With r²SCAN on r²SCAN+rVV10 geometries, we obtain for an O atom (in Cl3H2Hf2O3; bonded to H and Hf; accepting an H bond from O) of the adsorbed product of the step Hf-O-H* + HfCl4 → Hf-O-HfCl3* + HCl (earlier: HfCl4 binds at O-H and loses Cl as HCl, then H2O replaces the grafted group's Cl with OH, releasing HCl (three times)) on α-cristobalite SiO2(101) with 4.9 single silanols per nm² (coverage 0.61 per nm²) (remark: the product may have lower forms) a ground-state Bader charge of O of -1.30 e, a net Bader charge of the core-ionized oxygen atom, core-hole charge included of -0.75 e and a gain in QTAIM electron population of the adsorbate due to the core hole (exaggerates the charge transfer) of 0.16.
With r²SCAN on r²SCAN+rVV10 geometries, we obtain for an O atom (bonded to C; accepting an H bond from O; one of 2 alike) of intact adsorbed W(CO)6 on surface-hydroxylated m-HfO2(-111) (2.3 OH_t and 2.3 OH_br per nm²) (0.76 nm⁻² coverage) (remark: a bond of the surface opens) a ground-state Bader charge of O of -1.18 e, a net Bader charge of the core-ionized oxygen atom, core-hole charge included of -0.71 e and a gain in QTAIM electron population of the adsorbate due to the core hole (exaggerates the charge transfer) of 0.15.
Calculations on a surface O atom (bonded to H and Al, and to Nb of the adsorbate; donating 2 H bonds to O; 0.4 Å above the adsorbate-free surface's top heavy atom) beside intact adsorbed NbF5 on hydroxylated α-Al2O3(0001), with 15.3 bridging OH per nm² (coverage 0.73 per nm²) with r²SCAN on r²SCAN+rVV10 geometries (remark: a bond of the surface opens) yield a ground-state Bader charge of O of -1.42 e and a net Bader charge of the core-ionized oxygen atom, core-hole charge included of -0.90 e.
Calculations on migration of the O interstitial in RhSi in Pnma (highest-lying saddle-point configuration for oxygen migration in the [010] direction, 2-fold coordinated by silicon) with r2SCAN meta-GGA yield a net Bader charge of oxygen of -1.59 e and an O Bader volume of 9.8 Å³.
With r²SCAN on r²SCAN+rVV10 geometries, we obtain for a surface O atom (bonded to 3 Zr, and to Hf of the adsorbate; 0.4 Å below the adsorbate-free surface's top heavy atom) beside intact adsorbed HfCl4 on bare m-ZrO2(-111) surface (0.75 nm⁻² coverage) (remark: partly dissociated, with a bond stretched by over 18%) a ground-state Bader charge of O of -1.33 e and a net Bader charge of the core-ionized oxygen atom, core-hole charge included of -0.83 e.